DFT results

compound, symmetry, system, functional, remark, result
Mn8Co10NiPd, I4/mmm, at 7.5 GPa, PBEsol, -, net spin moment 1.65 Bohr magnetons per atom
Nb4VB6, "Cmmm, orthorhombic", -, PET-MAD-S 1.6 (machine-learned potential), -, formation energy per atom -0.82 eV per atom
TaTi2Si2C5, "P3m1, trigonal", -, r2SCAN, -, calculated E_gap 0.00 eV
silver (Ag), "Im-3m, cubic", -, r2SCAN, -, density of electronic states g(E) within roughly 0.2 eV on either side of the Fermi level 0.272 states/eV per atom; Fermi velocity averaged over the Fermi surface 14.40 10⁵ m/s
VSn4S6Se4, P3m1, -, LDA (VWN), -, density of electronic states g(E) within roughly 0.4 eV on either side of the Fermi level 0.286 states/eV per atom; near-EF spin polarization 59.12 %; max. atomic spin moment ms 1.276 Bohr magnetons
Cs2UO2I4, "C2/m, monoclinic", -, MACE-MPA-0 (machine-learned potential), -, bulk modulus B0 10 GPa
W2N3Br3, Pm, on the lattice of W2N3I3, HSE06, -, calculated E_gap 0.00 eV
Ag2CdSiS3Te, "Cm, monoclinic", +0.8% biaxial strain parallel to (001), r2SCAN, -, electron effective mass 0.18 m_e
CoPt4, "I4/mmm, tetragonal", "AFM, alternating (110) planes", PBEsol, -, density 19.70 g cm⁻³; average nearest-neighbor distance ⟨dNN⟩ 2.640 Å
La3Mg4Lu, "P4/mmm, tetragonal", +2.25% biaxial strain parallel to (001), HSE06, -, volume per atom 30.6 Å3/atom
Rh4Fe, "R-3m, rhombohedral", external pressure of 12 GPa, TASK, "doubtful: the run may have ended in a false, metastable or unconverged electronic or spin state", net spin moment 0.68 Bohr magnetons per atom
Ba3Sc2O7, "I4/mmm, tetragonal", -, MACE-MPA-0 (machine-learned potential), -, bulk modulus B0 94 GPa
Y3FeSn, "Pm-3m, cubic", -, r2SCAN, -, volume per atom 26.4 Å3/atom
Ru2NiCu5, "C2/m, monoclinic", external pressure of 10 GPa, r2SCAN, -, unit-cell parameter a 5.384 Å; b-axis lattice constant 8.410 Å; lattice parameter c 4.824 Å; density 10.35 g cm⁻³; average nearest-neighbor distance ⟨dNN⟩ 2.412 Å; smallest first-neighbour distance of nickel 2.412 Å
ordered RbSr0.5Ca0.5As0.5P0.5, "Pm, monoclinic", -1.5% axial strain in the [100] direction, r2SCAN, -, "calculated direct gap Eg,dir 1.788 eV"
ordered Cd0.5Hg0.5S0.5Se0.5, "P222_1, orthorhombic", -, r2SCAN, -, relative energy E_rel (reference: Pmm2 ordering) -0.036 meV/atom
Ca7In3O2, "Cmmm, orthorhombic", external pressure of 0.5 GPa, PBEsol, -, density of electronic states g(E) within roughly 0.4 eV on either side of the Fermi level 0.350 states/eV per atom
CdHgS2, Cm, -, MACE-MPA-0 (machine-learned potential), -, volume per atom 26.7 Å3/atom
HoLa2O4Cl, P4/mmm, -, SevenNet-0 (machine-learned potential), -, volume per atom 18.8 Å3/atom
WTeO6, "P6/mmm, hexagonal", +1.2% biaxial strain parallel to (11-20), r2SCAN, -, unit-cell parameter a 7.376 Å; lattice parameter c 7.656 Å; density 5.671 g cm⁻³; average nearest-neighbor distance ⟨dNN⟩ 1.907 Å; smallest first-neighbour distance of oxygen 1.885 Å; longest O bond length in the first coordination shell 1.934 Å
MnFe4Co4Ni, "P4mm, tetragonal", -, PET-OMat-S (machine-learned potential), -, volume per atom 11.1 Å3/atom
BaVO3, Pm-3m, -, PBEsol, doubtful, R at 589 nm 11.31 %; refractive index at a wavelength of 589 nm 1.990; imaginary part of the refractive index at 589 nm 0.188; refractive index at a wavelength of 193 nm 1.982; imaginary part of the refractive index at 193 nm 0.978
Sr4MgZnSb4, Cm, -0.75% biaxial strain in the (001) plane, PET-OMAD-S (machine-learned potential), -, volume per atom 31.9 Å3/atom
Na2AgCoCl6, "P-3m1, trigonal", -, PET-OMat-S (machine-learned potential), without LO-TO splitting, ω_max(Γ) 336 cm^-1